silica (SiO2) (P1, no. 1), under biaxial strain of -1% in the (001) plane / PET-MAD-S 1.6 (machine-learned potential) / E_strain 0.952 meV/atom / mean biaxial stress (tension positive) -0.856 GPa
thallium bismuth sulfide (TlBiS2) (R-3m, no. 166), under biaxial strain of +1.5% in the (0001) plane / PET-OMat-S (machine-learned potential) / E_strain 2.322 meV/atom / mean biaxial stress (tension positive) 0.906 GPa
GaAlN2 (P3m1, no. 156), +4.5% biaxial (0001) strain at constant perpendicular cell length / PBE+D3(BJ) (remark: doubtful: it includes the strain energy of another functional's geometry) / E_strain 53.80 meV/atom
Bi5Sb3 (R3m, no. 160), +0.8% [11-20] uniaxial strain / DFT (r2SCAN) / E_strain 0.294 meV/atom / uniaxial stress (tension positive) 0.432 GPa